First-principles data

Compound  Space group  System  Theory  Volume [A^3/atom]
GaAlO₃  R3c  (0001) biaxial strain, ε = +1.2%  SevenNet-l3i5 (machine-learned potential)  10